First-principles data

Calculations on the v_V (q = 0) defect in Au1 Ni1 V2 (P4/mmm, No. 123) (supercell size: 32 atoms) with DFT-PBEsol yield a DOS near EF (about ±0.4 eV) of 1.033 states/eV per atom. Calculations on Au1 Cu1 Pd6 Sn4(101̄0) (P3̄m1, No. 164) (7.8 Å slab) with DFT (r2SCAN) (remark: doubtful) yield a DOS near EF (about ±0.2 eV) of 0.444 states/eV per atom. Calculations on a neutral H interstitial in Mg3Zr (P4/mmm) (32-atom cell) with optB86b-vdW yield a DOS near EF (about ±0.4 eV) of 0.561 states/eV per atom. Calculations on the As_O defect (site 3 of 3) in Al1 O4 W1 (C2/m, No. 12) (1-in-24 replacement) with DFT-PBEsol (remark: doubtful) yield a calculated widest DOS gap near the Fermi level EF of 0.776 eV. With DFT-PBEsol, we obtain for Pt1 V7 (I4/mmm, No. 139) (remark: without LO-TO splitting) a maximum zone-center phonon frequency (no LO-TO splitting) of 320 1/cm. With rev-vdW-DF2, we obtain for the Sn_Ga defect in Ga1 Mo1 Ta2 (P4/mmm, No. 123) (1-in-8 replacement) a DOS near EF (about ±0.4 eV) of 0.594 states/eV per atom. Calculations on the V_Cd (q = 0) defect (site 4 of 5) in Cd5 S4 Te2 Zn1 (P3m1, No. 156) (36-atom cell, chemical potentials of the pure elements) with DFT (r2SCAN) yield a formation energy E_f of 1.66 eV. With r2SCAN+rVV10, we obtain for the V_Zn (q = 0) defect (site 1 of 4) in Mg4 S5 Se3 Zn4 (P3m1, No. 156) (supercell size: 48 atoms) a total spin moment per cell of 2 Bohr magnetons and a maximum spin magnetic moment on a single atom of 0.303 Bohr magnetons.